- fragmentation of surface-bound CH₂NH₂ into surface-bound CH₂ and NH₂ on the silicon-terminated (101̄1) face of MoSi₂ in its hexagonal form: rev-vdW-DF2 stretched C-N bond length in the TS geometry (bond breaking) 2.24 Å, imaginary frequency of the transition state (magnitude, rigid slab) 347 cm^-1, net charge on the adsorbate at the saddle point (Bader partitioning) -1.17 e, zero-point energy contribution to the forward activation barrier -0.16 eV
- surface reaction CH₃C(C)(CH₃)NH₂_ads → CH₃C(C)CH₃_ads + NH₂_ads over Rh(111): rev-vdW-DF2 stretched C-N bond length in the TS geometry (bond breaking) 2.56 Å, imaginary frequency of the transition state (magnitude, rigid slab) 202 cm^-1, net charge on the adsorbate at the saddle point (Bader partitioning) -0.32 e, zero-point energy contribution to the forward activation barrier -0.17 eV
- CH₃N(a) → CH₃(a) + N(a) on the Mo(321) facet: rev-vdW-DF2 stretched C-N bond length in the TS geometry (bond breaking) 1.95 Å, imaginary frequency of the transition state (magnitude, rigid slab) 593 cm^-1, net charge on the adsorbate at the saddle point (Bader partitioning) -1.17 e, zero-point energy contribution to the forward activation barrier -0.11 eV
- the reaction CNH* → NH* + C* on Co(0001): rev-vdW-DF2 stretched C-N bond length in the TS geometry (bond breaking) 1.82 Å, imaginary frequency of the transition state (magnitude, rigid slab) 573 cm^-1, net charge on the adsorbate at the saddle point (Bader partitioning) -1.04 e, zero-point energy contribution to the forward activation barrier -0.01 eV